Sn2In2RuMn in P42_12
functional: BEEF-vdW
remark: doubtful: it includes the strain energy of another functional's geometry
energy relative to the composition-weighted average of RuInSn and MnInSn in their P4/mbm forms: -30.33 meV atom⁻¹